Computed values

With r2SCAN+rVV10, we obtain for tetragonal Pd5Te4 in #123 a crystallographic density Dx of 8.00 g cm⁻³, an energy relative to competing phases of 315 meV/atom, an atomization energy per atom of 3.65 eV per atom and a N(EF) of 0.66 per eV per atom.